DFT results

Calculations on tetragonal CsReF$_8$ (space group P4/nmm) with r2SCAN yield a vib. free energy (50 K) of 56 meV atom⁻¹, a vib. free energy (100 K) of 50 meV atom⁻¹, a vib. free energy (200 K) of 31 meV atom⁻¹, a vib. free energy (298 K) of 5 meV atom⁻¹, a vib. free energy (600 K) of -115 meV atom⁻¹ and a vib. free energy (1000 K) of -329 meV atom⁻¹.